DFT results

Q: What does PBE+D3(BJ) give for BiSbSe<sub>2</sub>Te (space group No. 166)?
A: The E<sub>f</sub> is -0.3 eV atom⁻¹.

Measurements on SnF2 (monoclinic, C2/c) find a formation enthalpy of -649 kJ/mol.
Q: What does r2SCAN+rVV10 give for SnF<sub>2</sub> (space group No. 92)?
A: The E<sub>f</sub> is -2.4 eV atom⁻¹.

Q: What does r2SCAN+rVV10 give for ordered Sn<sub>0.5</sub>Ge<sub>0.5</sub>F<sub>2</sub> (space group No. 4)?
A: The E<sub>f</sub> is -2.3 eV atom⁻¹.

In experiments on Ti2O3 (β, R-3c), the formation enthalpy is -1520.9 kJ/mol, or -3.1526 eV/atom (298 K).
Task: estimate the LAK result for Th2S3-type Ti2O3 (space group Pnma) (remark: doubtful: it includes the strain energy of another functional's geometry).
Answer: E<sub>f</sub> -3.1 eV atom⁻¹

Q: What does PET-OMat-S+D3(BJ) (machine-learned potential) give for an atomically thin sheet of ordered InTe<sub>0.5</sub>Se<sub>0.5</sub> (space group No. 8) (layer count 1)?
A: The E<sub>f</sub> is -0.3 eV atom⁻¹.

Task: estimate the PBE result for VTaNbC<sub>3</sub> (space group No. 44).
Answer: E<sub>f</sub> -0.6 eV atom⁻¹

Task: estimate the PBE result for Ge<sub>3</sub>C (space group No. 187) (remark: doubtful: it includes the strain energy of another functional's geometry).
Answer: E<sub>f</sub> 0.6 eV atom⁻¹

In experiments on In2O3 (Ia-3), the formation enthalpy is -930.9 kJ/mol, or -1.93 eV/atom (298 K).
Q: What does LDA give for Rh2O3(II)-type In<sub>2</sub>O<sub>3</sub> (remark: doubtful: it includes the strain energy of another functional's geometry)?
A: The E<sub>f</sub> is -1.9 eV atom⁻¹.

When MgTe (phase not stated) is measured, the formation enthalpy is -50 kcal/mol (298 K).
Q: What does r2SCAN give for zinc-blende MgTe?
A: The E<sub>f</sub> is -1.1 eV atom⁻¹.

Q: What does optB88-vdW give for NbSe<sub>2</sub> (space group No. 194)?
A: The E<sub>f</sub> is -0.9 eV atom⁻¹.

Q: What does PBEsol give for CsHClF (space group No. 46)?
A: The E<sub>f</sub> is -1.9 eV atom⁻¹.

Task: estimate the PBE result for ordered Cd<sub>0.5</sub>Mg<sub>0.25</sub>Zn<sub>0.25</sub>Te (space group No. 82).
Answer: E<sub>f</sub> -0.6 eV atom⁻¹

Task: estimate the MACE-MPA-0 (machine-learned potential) result for HfTa<sub>2</sub>C<sub>3</sub> (space group No. 164).
Answer: E<sub>f</sub> -0.8 eV atom⁻¹

Task: estimate the PBE+D3(BJ)+SOC result for Sr<sub>2</sub>LaIn (space group No. 225) (remark: doubtful: it includes the strain energy of another functional's geometry).
Answer: E<sub>f</sub> 0.0 eV atom⁻¹

Q: What does vdW-DF-C09 give for LaSc<sub>7</sub> (space group No. 187) (remark: doubtful: it includes the strain energy of another functional's geometry)?
A: The E<sub>f</sub> is 0.1 eV atom⁻¹.

Task: estimate the PET-OMAD-S (machine-learned potential) result for Zr<sub>2</sub>TiN<sub>3</sub> (space group No. 71).
Answer: E<sub>f</sub> -1.9 eV atom⁻¹